Computed values

With PBEsol ΔSCF on r2SCAN+rVV10 geometries, we obtain for a surface O atom (bonded to H and Hf, and to Zr of the adsorbate; accepting an H bond from O; 1.7 Å below the adsorbate-free surface's top heavy atom) beside the adsorbed product of the step O-H* + ZrCp(NMe2)3 → O-Zr(C5H5)(NMe2)2* + HNMe2 on OH-terminated amorphous HfO<sub>2</sub> (6.7 OH nm⁻²) (coverage 0.84 per nm²) (remark: its lab check passed, but had no case like this; one small patch, and a learned potential made the glass; the product may have lower forms) an O 1s core ionization energy (relative to the vacuum level of the surface with no adsorbate, calibrated using one experimental peak) of 535.84 eV and an O 1s binding energy shift relative to the substrate peak of 1.33 eV.
Calculations on the gas-phase ligand exchange Ni(CH2CHCH2)Cp + SiH2I2 → NiCpI + SiH2ICH2CHCH2 with PBE0-D3(BJ)//ωB97X-D3(BJ) (remark: not checked against measurements; part of the path wasn't followed, so the barrier may be higher) yield a relative enthalpy ΔH of the singlet TS in step 2 of 2 at 298 K (separated reactants as zero) of 60.5 kJ mol⁻¹.
With rev-vdW-DF2, we obtain for SiH3 adsorbed on Si-terminated PtSi(011) (axes b < a < c) precovered with 5.1 F per nm² (1.58 nm² cell) (remark: this method missed its lab check on clean surfaces) an E<sub>form</sub> using SiH<sub>4</sub> gas and H<sub>2</sub> gas as references of -0.39 eV and a shift in adsorption energy vs. the clean surface (positive if weaker) of 0.51 eV.
With DFT (PBEsol), we obtain for polar o-ZrO<sub>2</sub> co-doped on the cation sublattice with Zn (6.25%) and W (6.25%) (stress-free, one quasi-random Zr28Zn2W2O64 cell, single domain, axis 1 the long one and 3 along the polarization as counted from fluorite) (remark: not checked against measurements) an elastic stiffness C<sub>44</sub> of 73 GPa, an elastic stiffness C<sub>55</sub> of 72 GPa and an elastic stiffness C<sub>66</sub> of 97 GPa.
With hybrid DFT (HSE06), we obtain for the F<sub>C</sub>–Ga<sub>Si</sub> complex in 4H-CSi (4H polytype, charge +1, spin 1/2, on the hexagonal site of Si and the quasi-cubic site of C, about C1 symmetry, nucleus: Si with 4 C at 1.84 to 1.90 Å, 3.14 Å from the atom with the most spin) (remark: this charge is never the stable one) a site spin magnetisation (Voronoi-cell integration) of 0.016 electrons, a site-projected net spin of s character (PAW sphere) of 0.009 electrons, a p-orbital spin population in the atom's PAW sphere of 0.003 electrons and a d contribution to the site's PAW-sphere spin magnetisation of 0.001 electrons.
Calculations on a neutral S atom on As's site in bare GaAs(110) surface (1.35 nm² cell) with HSE06-D3(BJ)//r2SCAN+rVV10 (remark: r2SCAN+rVV10 missed its lab check; its electronic state is in doubt; may include the trapping of the dopant's carrier) yield a ΔE<sub>seg</sub> from layer 6 to the surface layer, negative when the atom prefers the surface layer of -1.03 eV, an E<sub>seg</sub>(6→2), negative = favourable of -0.48 eV, a ΔE<sub>seg</sub>(L6→L3), negative for favourable segregation of -0.27 eV and a ΔE<sub>seg</sub> (L6 → L4), <0 favourable of -0.24 eV.
Calculations on an O atom (bonded to 2 Ga and 2 Zn; to 2 Ga and 1 Zn without the defect; 3.14 Å from the defect) at an O vacancy (charge 0; the missing O was bonded to 1 Ga and 3 Zn; nearest metals Zn at 1.5 Å, Ga at 1.7 Å, Zn at 2.2 Å, Zn at 2.2 Å and Zn at 3.3 Å) in amorphous Ga-Zn oxide (Ga:Zn = 1:2) with DFT (r2SCAN) (remark: such values missed their lab check; a learned potential made the glass) yield an electric quadrupole coupling constant C_Q of the O-17 nucleus of 4.59 MHz and an electric-field-gradient (EFG) asymmetry η of 0.28.
Calculations on an ordered monolayer of the phosphonic acid C6H6F9O3P (R-PO(OH)2 → RPO3H* + H*, R = 1H,1H,2H,2H-perfluorohexyl, H* on a surface anion) on bare m-ZrO<sub>2</sub>(-111) surface (2.25 molecules per nm², 1 per cell) with BEEF-vdW on rev-vdW-DF2 geometries (remark: this kind of calculation missed its lab check; such changes were mostly too negative; protons moved, so the layer isn't quite the equation's product) yield a ΔWF upon coating (vacuum-level offset, band bending not included) of 0.29 eV.